{"formula": "gas-phase electron-impact dissociative ionization e + FeOCl₂ → FeOCl⁺ + Cl + 2e", "xc": "PBE0-D3(BJ)//ωB97X-D3(BJ)", "remark": "not checked against measurements", "thermochemical reaction threshold ΔE(0 K) [eV]": 12.69}
{"formula": "gas-phase dissociative ionization e⁻ + HfCp(NMe2) → Hf(NMe2)⁺ + Cp + 2 e⁻", "xc": "r²SCAN-D4//ωB97X-D3(BJ)", "remark": "not checked against measurements", "thermochemical reaction threshold ΔE(0 K) [eV]": 10.05}
{"formula": "gas-phase dissociative ionization e⁻ + SiH3CH2SiH2Me → SiH3CH2SiH2 + CH3⁺ + 2 e⁻", "case": "parent molecule: 1,3-disilabutane", "xc": "B2GP-PLYP-D3(BJ)//ωB97X-D3(BJ)", "remark": "not checked against measurements", "thermochemical reaction threshold ΔE(0 K) [eV]": 13.48}
{"formula": "gas-phase dissociative electron attachment e⁻ + RhCp(cod) → RhCp⁻ + cod", "case": "cod: 1,5-cyclooctadiene", "xc": "ωB97M-V//ωB97X-D3(BJ)", "remark": "not checked against measurements", "thermochemical reaction threshold ΔE(0 K) [eV]": 2.87}
{"formula": "gas-phase dissociative electron attachment e⁻ + ZrCp2Cl2 → ZrCpCl2⁻ + Cp", "xc": "PBE0-D3(BJ)//ωB97X-D3(BJ)", "remark": "not checked against measurements; a ground state's spin is unsure", "thermochemical reaction threshold ΔE(0 K) [eV]": 2.70}
{"formula": "gas-phase electron-impact dissociative ionization SnF₃Cl + e⁻ → F⁺ + SnF₂Cl + 2e⁻", "xc": "PBE0-D3(BJ)//ωB97X-D3(BJ)", "remark": "not checked against measurements", "thermochemical reaction threshold ΔE(0 K) [eV]": 21.83}
{"formula": "electron-impact ion-pair formation from gas-phase ClF₅ giving ClF₄⁺ and F⁻", "xc": "PBE0-D3(BJ)//ωB97X-D3(BJ)", "remark": "not checked against measurements", "thermochemical reaction threshold ΔE(0 K) [eV]": 9.55}
{"formula": "the gas-phase ion-pair formation e⁻ + Cu(CO)3 → Cu(CO)2⁻ + CO⁺ + e⁻", "xc": "CCSD(T)//ωB97X-D3(BJ)", "remark": "not checked against measurements", "thermochemical reaction threshold ΔE(0 K) [eV]": 14.04}
{"formula": "Br⁻ formation from gas-phase TiBr by electron attachment with loss of atomic Ti", "xc": "CCSD(T)//ωB97X-D3(BJ)", "remark": "not checked against measurements; a ground state's spin is unsure", "thermochemical reaction threshold ΔE(0 K) [eV]": 0.31}
{"formula": "the gas-phase dissociative electron attachment e⁻ + AlMeF2 → AlF2⁻ + CH3", "xc": "PBE0-D3(BJ)//ωB97X-D3(BJ)", "remark": "not checked against measurements", "thermochemical reaction threshold ΔE(0 K) [eV]": 1.60}
{"formula": "e + CF₃CF₂CH₃ → CH₃ + C₂F₅+ + 2e (dissociative ionization, gas phase)", "case": "parent molecule: 1,1,1,2,2-pentafluoropropane", "xc": "ωB97M-V//ωB97X-D3(BJ)", "thermochemical reaction threshold ΔE(0 K) [eV]": 13.42}
{"formula": "gas-phase dissociative electron attachment e⁻ + Ni(MeCp) → Ni + MeCp⁻", "xc": "r²SCAN-D4//ωB97X-D3(BJ)", "remark": "not checked against measurements; an electronic state is unsure", "thermochemical reaction threshold ΔE(0 K) [eV]": 1.12}
{"formula": "gas-phase dissociative electron attachment e⁻ + tfac → CH3C(O)CHCO + CF3⁻", "case": "parent molecule: the neutral radical of the trifluoroacetylacetonato ligand", "xc": "ωB97M-V//ωB97X-D3(BJ)", "remark": "not checked against measurements", "thermochemical reaction threshold ΔE(0 K) [eV]": -0.62}
{"formula": "gas-phase dissociative electron attachment e⁻ + ZrCl(OEt) → Zr(OEt) + Cl⁻", "xc": "r²SCAN-D4//ωB97X-D3(BJ)", "remark": "not checked against measurements; a ground state's spin is unsure", "thermochemical reaction threshold ΔE(0 K) [eV]": 1.81}
{"formula": "gas-phase dissociative ionization e⁻ + Ta(NtBu)F2 → Ta(NtBu)F + F⁺ + 2 e⁻", "xc": "r²SCAN-D4//ωB97X-D3(BJ)", "remark": "not checked against measurements", "thermochemical reaction threshold ΔE(0 K) [eV]": 24.28}
{"formula": "gas-phase electron-impact dissociative ionization ZrCl₂(OH)₂ + e⁻ → Cl⁺ + ZrCl(OH)₂ + 2e⁻", "xc": "r²SCAN-D4//ωB97X-D3(BJ)", "remark": "not checked against measurements", "thermochemical reaction threshold ΔE(0 K) [eV]": 18.10}
{"formula": "gas-phase dissociative electron attachment e⁻ + Al(tBu) → Al⁻ + tBu", "xc": "r²SCAN-D4//ωB97X-D3(BJ)", "remark": "not checked against measurements", "thermochemical reaction threshold ΔE(0 K) [eV]": 1.56}
{"formula": "the gas-phase dissociative ionization e⁻ + NbCl4(NHMe) → NbCl3(NHMe)⁺ + Cl + 2 e⁻", "xc": "B2GP-PLYP-D3(BJ)//ωB97X-D3(BJ)", "remark": "not checked against measurements", "thermochemical reaction threshold ΔE(0 K) [eV]": 10.19}
{"formula": "OH⁺ + WO + 2e⁻ fragmentation channel of gas-phase WO(OH) under electron impact", "xc": "CCSD(T)//ωB97X-D3(BJ)", "remark": "not checked against measurements; a ground state's spin is unsure", "thermochemical reaction threshold ΔE(0 K) [eV]": 17.66}
{"formula": "gas-phase dissociative ionization e⁻ + SiMe2(tBu) → SiMe(tBu) + CH3⁺ + 2 e⁻", "xc": "r²SCAN-D4//ωB97X-D3(BJ)", "remark": "not checked against measurements", "thermochemical reaction threshold ΔE(0 K) [eV]": 12.99}
{"formula": "gas-phase dissociative ionization e⁻ + MoO(NMe2)2 → Mo(NMe2)2 + O⁺ + 2 e⁻", "xc": "PBE0-D3(BJ)//ωB97X-D3(BJ)", "remark": "not checked against measurements", "thermochemical reaction threshold ΔE(0 K) [eV]": 20.25}
{"formula": "gas-phase ion-pair formation e⁻ + V(OMe)2 → V(OMe)⁺ + OCH3⁻ + e⁻", "xc": "CCSD(T)//ωB97X-D3(BJ)", "remark": "not checked against measurements", "thermochemical reaction threshold ΔE(0 K) [eV]": 9.92}
{"formula": "gas-phase electron-impact dissociative ionization e + BiI₃ → BiI₂⁺ + I + 2e", "xc": "ωB97M-V//ωB97X-D3(BJ)", "remark": "not checked against measurements", "thermochemical reaction threshold ΔE(0 K) [eV]": 9.62}
{"formula": "gas-phase electron-impact dissociative ionization HfF(NH₃) + e⁻ → F⁺ + Hf(NH₃) + 2e⁻", "xc": "PBE0-D3(BJ)//ωB97X-D3(BJ)", "remark": "not checked against measurements", "thermochemical reaction threshold ΔE(0 K) [eV]": 24.47}